{"compound": "orthorhombic HoCoC2", "space_group": "Amm2", "method": "r²SCAN", "ħω_p,a [eV]": 2.4, "ω_p (E ∥ b) [eV]": 2.0, "plasma energy along the c axis [eV]": 2.1}
{"compound": "Er4Rh7Sb6", "space_group": "Im-3m", "method": "r²SCAN", "superconducting gap with the 4f electrons treated as nonmagnetic [meV]": 0.096, "London penetration depth λ_L without 4f magnetic moments [nm]": 91, "superconducting ξ with 4f magnetism excluded [nm]": 500, "electronic heat capacity coefficient renormalised by electron-phonon coupling [mJ/(K² mol of formula units)]": 27, "density of states at the Fermi level for both spins [per eV per atom]": 0.46, "ħω_p [eV]": 2.6}
{"compound": "orthorhombic BaCu2SiTe4", "space_group": "I222", "method": "HSE06+SOC", "intrinsic σ/τ at room temperature [×10¹⁸ per Ω m s]": 1.1e-05, "intrinsic σ/τ at 600 K [×10¹⁸ per Ω m s]": 0.0088, "intrinsic σ/τ at 900 K [×10¹⁸ per Ω m s]": 0.10}
{"compound": "LaNiIrO6", "space_group": "P312", "method": "r²SCAN+U", "remark": "without LO-TO splitting", "highest phonon wavenumber at q = 0 (without LO–TO splitting) [1/cm]": 735}
{"compound": "monoclinic Sr2Zr3O8", "space_group": "C2/m", "system": "hole transport", "method": "r²SCAN+SOC", "S at carrier concentration 1e+18 cm⁻³ and T = 300 K [uV/K]": 685, "S at carrier concentration 1e+19 cm⁻³ and T = 300 K [uV/K]": 487, "S at carrier concentration 1e+20 cm⁻³ and T = 300 K [uV/K]": 292, "S at carrier concentration 1e+21 cm⁻³ and T = 300 K [uV/K]": 122}
{"compound": "BiScS3", "space_group": "R3c", "method": "r²SCAN", "high-frequency edge of the phonon DOS [1/cm]": 354, "frequency of the highest longitudinal optical (LO) mode at the Γ point [1/cm]": 354, "mean phonon frequency [1/cm]": 181, "θ_D (from mean phonon frequency) [K]": 348, "width of the widest forbidden frequency range between phonon bands [1/cm]": 25, "ZPE [meV/atom]": 33.7}
{"compound": "trigonal InSiSe3", "space_group": "P-31m", "system": "CB electrons", "method": "HSE06+SOC", "S at carrier concentration 1e+18 cm⁻³ and T = 600 K [uV/K]": -349, "S at carrier concentration 1e+19 cm⁻³ and T = 600 K [uV/K]": -169, "S at carrier concentration 1e+20 cm⁻³ and T = 600 K [uV/K]": -96}
{"compound": "beta-lithium metagallate", "method": "r²SCAN", "highest electromechanical coupling k² in the thickness-shear mode [%]": 11.4, "thin-film piezo coefficient e31f (max.) [C m⁻²]": 0.82, "maximum piezoelectric energy-harvesting figure of merit (FOM) [GPa]": 9.6}